Calculated properties

When monoclinic Sc4CaSe5 in C2/m, No. 12 is calculated with DFT (r2SCAN), the absorption of a small sphere in water (400 to 700 nm) is 26 μm²/μm³ and the absorption of a small sphere in water (700 to 1350 nm) is 14 μm²/μm³. When monoclinic Pt6MgB3 in Cm, No. 8 is calculated with DFT (r2SCAN), the absorption of a small sphere in water (400 to 700 nm) is 15 μm²/μm³ and the absorption of a small sphere in water (700 to 1350 nm) is 3.9 μm²/μm³. We ran DFT (r2SCAN) on orthorhombic Ga8Pt3Ca3 in Immm, No. 71 and found that its absorption of a small sphere in water (400 to 700 nm) is 15 μm²/μm³ and its absorption of a small sphere in water (700 to 1350 nm) is 5.1 μm²/μm³. We ran DFT (r2SCAN) on YScIrPd in F-43m and found that its absorption of a small sphere in water (400 to 700 nm) is 24 μm²/μm³ and its absorption of a small sphere in water (700 to 1350 nm) is 5.6 μm²/μm³. We ran DFT (r2SCAN) on orthorhombic Sc2YS3 in Immm, No. 71 and found that its absorption of a small sphere in water (400 to 700 nm) is 59 μm²/μm³ and its absorption of a small sphere in water (700 to 1350 nm) is 3.6 μm²/μm³. When hexagonal NbAgS2 in P63/mmc, No. 194 is calculated with DFT (r2SCAN), the absorption of a small sphere in water (400 to 700 nm) is 10 μm²/μm³ and the absorption of a small sphere in water (700 to 1350 nm) is 3.6 μm²/μm³. We ran DFT (r2SCAN) on orthorhombic SnAl3Sc4 in Pmm2, No. 25 and found that its absorption of a small sphere in water (400 to 700 nm) is 21 μm²/μm³ and its absorption of a small sphere in water (700 to 1350 nm) is 7.6 μm²/μm³. We ran DFT (r2SCAN) on orthorhombic Ga4NiHo in Cmcm, No. 63 and found that its absorption of a small sphere in water (400 to 700 nm) is 12 μm²/μm³ and its absorption of a small sphere in water (700 to 1350 nm) is 4.0 μm²/μm³. When Sc3Rh4Sb in R-3m is calculated with DFT (r2SCAN), the absorption of a small sphere in water (400 to 700 nm) is 14 μm²/μm³ and the absorption of a small sphere in water (700 to 1350 nm) is 6.6 μm²/μm³. When rhombohedral Pt6MgLa2B in R-3m, No. 166 is calculated with DFT (r2SCAN), the absorption of a small sphere in water (400 to 700 nm) is 14 μm²/μm³ and the absorption of a small sphere in water (700 to 1350 nm) is 4.5 μm²/μm³. We ran DFT (r2SCAN) on orthorhombic MnLuSi in Pnma, No. 62 and found that its absorption of a small sphere in water (400 to 700 nm) is 16 μm²/μm³ and its absorption of a small sphere in water (700 to 1350 nm) is 5.1 μm²/μm³. When orthorhombic Sn2Al2Sr2Ba in Immm, No. 71 is calculated with DFT (r2SCAN), the absorption of a small sphere in water (400 to 700 nm) is 12 μm²/μm³ and the absorption of a small sphere in water (700 to 1350 nm) is 3.9 μm²/μm³.